DFT results

Calculations on gaseous PtCl4 with ωB97M-V//PBE0-D3(BJ) yield an electronic ground-state spin multiplicity of 3.
With DFT-r2SCAN, we obtain for a Zn atom (bonded to 4 O; 2.62 Å from the defect) at an O vacancy holding one H (charge +1; as H on metal; the missing O was bonded to 2 Ga and 1 Zn; nearest metals Ga at 1.8 Å, Ga at 1.9 Å, Zn at 2.6 Å, Zn at 3.0 Å and Zn at 3.2 Å) in amorphous InGaZnO4 of low density (5.24 g/cm³) (remark: such values missed their lab check; a learned potential made the glass) an electric quadrupole interaction constant C_Q(⁶⁷Zn) of -37.9 MHz and an electric field gradient asymmetry parameter of 0.76.
Calculations on a Pt$_\text{Al}$ center in corundum (alumina) (q = +1, without phonon-carrier scattering, orientational average) with r2SCAN + T-matrix and Boltzmann transport (remark: this method missed its lab check on dopants that give free carriers; the defect's scattering is probably a little low) yield a defect concentration for a 10% reduction in lattice thermal conductivity at 300 K of 1.4e+19 per cm³ and a defect concentration for a 50% reduction in lattice thermal conductivity at 300 K of 2.3e+20 per cm³.
Calculations on YCd$_{3}$ in Fm-3m (geometry optimized at the r²SCAN level) with DFT-PBEsol yield a v$_{F}$ (Fermi-surface average) of 8.56 ×10⁵ m/s.
Calculations on the gas-phase dissociative electron attachment e⁻ + HfCl4(OMe2) → HfCl3(OMe2)⁻ + Cl with PBE0-D3(BJ)//ωB97X-D3(BJ) (remark: not checked against measurements) yield a thermodynamic energy threshold E$_{thr}$ at 0 K of 4.40 eV.
Calculations on the band of the antisymmetric N-C stretch of CH3 bonded to N (mixed with the skeletal bend at Hf bonded to three N and O; 3 modes per cell) at the reacting site after the step O-H* + Hf(NMe2)4 → O-Hf(NMe2)3* + HNMe2 on Ge(100)-(2×1) with 0.5 ML OH and 0.5 ML H (one of each on every dimer, OH all on one side of the row) (cell area 1.3 nm²) with DFT-PBEsol (remark: not checked against measurements; the product may have lower forms) yield a surface-normal component of the infrared intensity per cell of 41 km/mol.
With r2SCAN+rVV10, we obtain for initially bare Cu(110), after adsorbing 11.2 N per nm² (0.72 nm² cell) (remark: a rebuilt layer, which a real surface needn't reach; from a provisional projection) a ⟨ICOHP⟩ of intact Cu–Cu back bonds, before modification, surface Cu sites taking up 2 added N of -0.86 eV and an average back-bond ICOHP to Cu after surface modification (unbroken bonds, surface Cu with 2 added N) of -0.49 eV.
With RPBE//r2SCAN+rVV10, we obtain for a neutral Al atom on Ga's site in GaN (000-1) face covered with adsorbed hydrogen (0.75 ML H coverage, 1.05 nm² surface cell) (remark: r2SCAN+rVV10 missed its lab check) an E$_{seg}$(6→2), negative = favourable of 0.00 eV and a fourth-layer segregation energy, referenced to the sixth layer, negative if favourable of 0.00 eV.
Calculations on tetrakis(dimethylamido)hafnium adsorbed on a full inhibitor layer of butylphosphonic acid (bound by BuPO3H2 + OH* → PC4H10O3* + H2O; 5.6 per nm²) on Cu$_{2}$O(100) slab with 5.6 bridge-bonded OH per nm² (native Cu oxide model) (1.43 nm² surface unit cell, gas-phase pressure of 10 Pa) with transition-state theory on optB88-vdW//r2SCAN+rVV10 (remark: not checked against measurements; with estimated vibrations) yield a log₁₀ of the equilibrium fractional surface coverage of the undissociated molecule at 250 °C, reactions excluded of -8.8.
With r2SCAN (VASP), we obtain for As solute atom at an Au lattice site, coherent TB on (111), in gold (Au) in Fm-3m (bulk site taken as the zero of energy) (remark: not checked against measurements) a segregation energy in a hexagonally stacked layer 0.0 Å from the fault centre of -0.033 eV, a relative energy of the site with local cubic stacking at a distance of 2.4 Å from the middle of the fault of -0.029 eV and a relative energy of the site with local cubic stacking at a distance of 4.8 Å from the middle of the fault of -0.003 eV.
With scalar-relativistic r2SCAN, we obtain for an isolated pair of neutral Li and Ru atoms (lowest electronic state found, relative to the separate atoms) (remark: not checked against measurements) a pair interaction energy at an interatomic distance of 0.1 Å of 8970.5 eV, a pair interaction energy at an interatomic distance of 0.125 Å of 6181.5 eV, a pair interaction energy at an interatomic distance of 0.15 Å of 4472.2 eV, a pair interaction energy at an interatomic distance of 0.2 Å of 2618.4 eV, a pair interaction energy at an interatomic distance of 0.25 Å of 1700.5 eV and a pair interaction energy at an interatomic distance of 0.3 Å of 1158.4 eV.
With DFT-r2SCAN, we obtain for an unsupported nanowire of diameter 0.46 nm with its axis along [100], made of scandium trialuminide (Al$_{3}$Sc) in Pm-3m (4 atoms/cell, cell formula Al$_{3}$Sc) (remark: this method missed its lab check on elements' work functions; magnetic here, unlike the bulk, perhaps spuriously) an electron work function of 3.67 eV.
Calculations on dissociative electron attachment to gas-phase AsH$_{2}$I yielding I⁻ and AsH$_{2}$ with r2SCAN-D4//ωB97X-D3(BJ) (remark: not checked against measurements) yield a thermodynamic energy threshold E$_{thr}$ at 0 K of -0.96 eV.
Calculations on the reaction Al* + F* + Ga(NMe2)3(g) → Al(NMe2)* + GaF(NMe2)2(g) at a top Al atom (originally bonded to 5 F) on AlF$_{3}$ (amorphous) (1.39 nm² surface cell) with ωB97M-V//r2SCAN+rVV10 (remark: not checked against measurements; one site of one small amorphous model) yield a reaction energy of the ligand uptake step of 0.17 eV.
Calculations on a Zn atom (bonded to 4 O; 2.32 Å from the defect) at interstitial H (charge -1; as a hydroxyl; nearest metals Zn at 2.3 Å, Ga at 2.5 Å, Zn at 2.6 Å, In at 2.8 Å and Zn at 2.9 Å) in a-In–Ga–Zn–O with cation ratio In:Ga:Zn = 4:2:3 with LAK on r2SCAN geometries (remark: such values missed their lab check; a learned potential made the glass; it may ionize in a larger cell; metals trap two of the electrons, and in HSE06 such forms are almost never as stable as charge +1; includes a lasting rearrangement of the glass; the sign means little, as η is near 1) yield an electric quadrupole interaction constant C_Q(⁶⁷Zn) of 22.4 MHz.
Calculations on the ligand transfer F* + GaCl3 → Cl* + GaFCl2, which hands Cl to a top Hf atom (originally bonded to 5 F and 3 O) on fluorine-terminated m-HfO$_{2}$(-111) with a F surface density of 18.3 nm⁻² (1.31 nm² surface cell) with HSE06-D3(BJ)//r2SCAN+rVV10 (remark: not checked against measurements; other bonds change too; the starting site has a lower form; the surface is metastable, as it has a lower form) yield a reaction energy from the separated reactants to the separated products of 0.71 eV, a reaction energy before product desorption, relative to the separated reactants of -0.66 eV and an energy to desorb the gaseous product of 1.37 eV.
Calculations on the (111) ISF in boron nitride (BN) in F-43m (2% in-plane biaxial compression) with PBEsol on r2SCAN geometries (remark: not checked against measurements) yield a planar fault energy of 121 mJ/m².
With DFT-HSE06, we obtain for a H$_\text{As}$ center in cubic boron arsenide a (0/+) defect level above the top of the valence band of 0.44 eV, a (0/+) defect level below the bottom of the conduction band of 1.39 eV, a (−/0) defect level above the top of the valence band of 1.03 eV and a (−/0) defect level below the bottom of the conduction band of 0.80 eV.
Calculations on the CH$_{3}$C(CH$_{3}$)N/W(110) adsorption system with optB88-vdW//rev-vdW-DF2 (remark: the same calculation in rev-vdW-DF2 missed its lab check) yield a formation energy taking CH$_{4}$(g), NH$_{3}$(g) and H$_{2}$(g) as reference states of 0.52 eV.
With r2SCAN-D4/SMD//B3LYP-D4, we obtain for Ge–H bond cleavage in GeF$_{3}$-H by HF in aqueous solution (explicit solvation by 3 further H2O, 1 mol dm⁻³ etchant, by an associative mechanism) (remark: this method missed its lab check; no saddle was found, so a constrained structure stands in for it) a relative Gibbs energy of TS1 (Ge-O formation, 25 °C, separated reactants taken as zero) of 31.3 kJ mol⁻¹.
Calculations on the reaction HI(g) → I(surface) + 1/2 H2(g) on I/NiAl(110) with 4.3 I atoms nm⁻² adsorbed on the originally clean surface (0.92 nm² surface cell) with r2SCAN+rVV10 (remark: this method missed its lab check) yield a mean reaction energy between zero coverage and this coverage of -1.80 eV.
With rev-vdW-DF2, we obtain for the SiHCH$_{3}$/Ru(0001) adsorption system (remark: this method missed its lab check; a bond is so stretched that an adsorbate may be little more than its pieces) a formation energy taking CH$_{4}$(g), SiH$_{4}$(g) and H$_{2}$(g) as reference states of -2.06 eV.
Calculations on a Zn atom (bonded to 4 O at 1.90 to 2.05 Å; 2.4 Å from the defect's centre; 3.8 Å into the amorphous InGaZnO4 from the interface) at interstitial H (charge +1; 6.0 Å into the amorphous InGaZnO4 from the interface) in a stack of amorphous SiO$_{2}$ film on amorphous InGaZnO$_{4}$ with HSE06 ΔSCF (remark: atoms' shifts narrowly missed their lab check; one small model of the interface) yield a Zn 2p CLS vs. the same atom with the defect absent of 0.62 eV.
With ωB97M-V//ωB97X-D3(BJ), we obtain for the gas-phase dissociation SiH2Ph⁻ → SiH2 + Ph⁻ (remark: not checked against measurements) a ΔE$_{diss}$(0 K) of 3.56 eV.